Calculations on Cl8CoMg3 (R-3m) with r²SCAN+U+rVV10 yield a distance to the next valence band of its spin of 0.17 eV.